r²SCAN gives Ti6Fe2Co3Ir in I4mm (remark: doubtful: the reference from which the result counts may be unsound) an energy of mixing from Ti3FeIr2 and Ti3FeCo2 in the P4/mmm structure of -29.58 meV/atom.